DFT results

a-In–Ga–Zn–O with cation ratio In:Ga:Zn = 1:4:1, O atom (bonded to 2 In and 2 Ga; to 2 In and 1 Ga without the defect; 3.20 Å from the defect) at interstitial H (charge -1; as H on metal; nearest metals Ga at 1.8 Å, In at 1.9 Å, Ga at 2.2 Å, Ga at 3.2 Å and Ga at 3.3 Å) / r2SCAN (remark: not checked against measurements; a learned potential made the glass; usually not the lowest form at this charge; includes a lasting rearrangement of the glass; without the cell's charged background, about 0.2 eV higher per unit of positive charge; with the core hole its sign may differ) / ΔE_B(O 1s, initial state) with respect to the pristine-film O average 0.05 eV / initial-state O 1s core-level binding energy shift relative to the same atom in the defect-free structure -0.24 eV
a-In–Ga–Zn–O with cation ratio In:Ga:Zn = 2:1:3, O atom (bonded to 1 In and 3 Zn; 2.93 Å from the defect) at an O vacancy with one H 2.6 Å away (charge -1; as H on metal; the missing O was bonded to 3 In and 1 Zn; the metals nearest to the vacant site are In at 1.8 Å, Zn at 2.3 Å, In at 2.3 Å, In at 2.6 Å and Zn at 2.8 Å) / r2SCAN (remark: not checked against measurements; a learned potential made the glass; it may ionize in a larger cell; metals trap two of the electrons, and in HSE06 such forms are almost never as stable as charge +1; without the cell's charged background, about 0.2 eV higher per unit of positive charge; with the core hole its sign may differ) / ΔE_B(O 1s, initial state) with respect to the pristine-film O average -0.30 eV / initial-state O 1s core-level binding energy shift relative to the same atom in the defect-free structure 0.21 eV
amorphous Ga-Zn mixed oxide with a molar Ga-to-Zn ratio of 1:1, O atom (bonded to 1 Ga and 2 Zn; 2.84 Å from the defect) at an O vacancy holding one H (charge -1; as H on metal; the missing O was bonded to 1 Ga and 3 Zn; nearest metals Ga at 1.8 Å, Zn at 2.6 Å, Zn at 2.6 Å, Zn at 2.7 Å and Ga at 2.8 Å) / r2SCAN (remark: not checked against measurements; a learned potential made the glass; metals trap two of the electrons; includes a lasting rearrangement of the glass; without the cell's charged background, about 0.2 eV higher per unit of positive charge; with the core hole its sign may differ) / ΔE_B(O 1s, initial state) with respect to the pristine-film O average -0.46 eV / initial-state O 1s core-level binding energy shift relative to the same atom in the defect-free structure 0.21 eV
a-In–Ga–Zn–O with cation ratio In:Ga:Zn = 2:3:1, O atom (bonded to 1 In and 2 Ga; 2.86 Å from the defect) at interstitial H (charge -1; as a hydroxyl; nearest metals Zn at 2.4 Å, In at 2.5 Å, In at 2.5 Å, Ga at 2.7 Å and Ga at 2.7 Å) / r2SCAN (remark: not checked against measurements; a learned potential made the glass; metals trap two of the electrons, and in HSE06 such forms are almost never as stable as charge +1; without the cell's charged background, about 0.2 eV higher per unit of positive charge; with the core hole its sign may differ) / ΔE_B(O 1s, initial state) with respect to the pristine-film O average 0.06 eV / initial-state O 1s core-level binding energy shift relative to the same atom in the defect-free structure -0.11 eV